amorphous In-Ga-Zn oxide (In:Ga:Zn = 3:2:1), In atom (neighbours O at 2.03, 2.07, 2.20 and 2.21 Å; H at 1.86 Å; nearest metal Ga at 3.10 Å; 1.86 Å from the defect) at interstitial H (charge -1; as H on metal; nearest metals In at 1.9 Å, In at 2.2 Å, In at 2.7 Å, In at 2.8 Å and Ga at 2.9 Å) / r²SCAN (remark: not checked against measurements; a learned potential made the glass; usually not the lowest form at this charge; without the cell's charged background, about 0.2 eV higher per unit of positive charge; with the core hole its sign may differ) / initial-state In 1s binding energy relative to the average for indium in the defect-free film: 0.00 eV / In 1s BE shift (initial state only, same atom, defective minus pristine): -0.18 eV